LaNiGe2Sn [#107], on the lattice of LaPtGe2Sn by r²SCAN -> mean nearest-neighbour distance 2.638 Å, average distance from the Ni site to its 5 nearest neighbors 2.486 Å
LaPdPb2Si [I4mm], on the lattice of LaPdGe2Si by r²SCAN -> mean nearest-neighbour distance 2.552 Å, average distance from the Pb site to its 4 nearest neighbors 2.621 Å
Sn2P2Te5 [#164], on the lattice of Ge2P2Te5 by r2SCAN+rVV10 -> mean nearest-neighbour distance 2.867 Å, average distance from the Sn site to its 6 nearest neighbors 3.048 Å
In2P2S2Te5Se [#1], +1% uniaxial strain along [010], other dimensions held by r²SCAN -> mean nearest-neighbour distance 2.330 Å, d_min(S–first shell) 2.049 Å, distance from sulfur to the furthest atom in its first coordination sphere 2.051 Å
PbMg2ZnSeTe3 [#38], on the lattice of HgMg2ZnSeTe3 by r²SCAN -> mean nearest-neighbour distance 2.661 Å, average distance from the Pb site to its 4 nearest neighbors 2.976 Å
tin silicide (SnSi5) [#44], -4.5% uniaxial strain along [001], other dimensions held by GGA-PBEsol -> mean nearest-neighbour distance 2.347 Å, d_min(Sn–first shell) 2.511 Å, distance from tin to the furthest atom in its first coordination sphere 2.552 Å
MgZn3S3Se [#38], -3% biaxial strain in the (001) plane, other dimensions held by r²SCAN -> mean nearest-neighbour distance 2.315 Å, d_min(Se–first shell) 2.397 Å, distance from selenium to the furthest atom in its first coordination sphere 2.408 Å
NbTiMo2 intermetallic [#216], on the lattice of NbWMo2 by r²SCAN -> mean nearest-neighbour distance 2.760 Å, average distance from the Ti site to its 8 nearest neighbors 2.760 Å
SrScGa intermetallic [#129], on the lattice of SrScSn by GGA-PBEsol -> mean nearest-neighbour distance 3.098 Å, average distance from the Ga site to its 4 nearest neighbors 2.861 Å
Al3PBi2 [#156], on the lattice of Al3PSb2 by r²SCAN -> mean nearest-neighbour distance 2.512 Å, average distance from the Bi site to its 4 nearest neighbors 2.643 Å
ordered Mg0.6Hg0.4Se [#160], on the lattice of Cd3Hg2Se5 by r²SCAN -> mean nearest-neighbour distance 2.648 Å, average distance from the Mg site to its 4 nearest neighbors 2.639 Å
strontium scandium silver sulfide (SrScAgS3) [#63], on the lattice of SrScAgSe3 by r²SCAN -> mean nearest-neighbour distance 2.624 Å, average first-shell bond length around the S site 2.722 Å
Ga3Al2P5 [Imm2], on the lattice of Ga3Al2As5 by r²SCAN -> mean nearest-neighbour distance 2.453 Å, average distance from the P site to its 4 nearest neighbors 2.456 Å
Sr2CuAl intermetallic [#160], on the lattice of Sr2PtAl by r²SCAN -> mean nearest-neighbour distance 2.906 Å, average distance from the Cu site to its 3 nearest neighbors 2.503 Å
In3BN2P2 [#115], +1.5% biaxial strain in the (001) plane, other dimensions held by r²SCAN -> mean nearest-neighbour distance 2.156 Å, d_min(B–first shell) 2.097 Å, distance from boron to the furthest atom in its first coordination sphere 2.097 Å
GeSe [#11], on the lattice of GeS by rVV10 -> mean nearest-neighbour distance 2.593 Å, average distance from the Se site to its 3 nearest neighbors 2.621 Å